Computed values

Q: What does r2SCAN+rVV10 give for a full inhibitor layer of diethyl sulfide (bound by Et2S → C2H5S* + C2H5*) on TiN (100), bare (1.78 nm² supercell, coverage of 2.2 molecules/nm²)?
A: The mean length of the S-Ti bonds to the surface is 2.55 Å, the mean Bader charge of a molecule's largest adsorbed fragment is -0.54 e and the change in the cell's dipole moment from the uninhibited surface (positive if its positive end points outward) is -1.16 e Å.